We ran DFT (PBEsol) on PtPdGeSi in Pm (under biaxial strain of +1% in the (001) plane) and found that its maximum first-shell bond length around silicon is 2.945 Å and its out-of-plane strain normal to (001) is -1.066 %.